Simulation summary

[LDA] V2WMo (#225), under 1.5 GPa pressure: volume = 13.7 Å³ per atom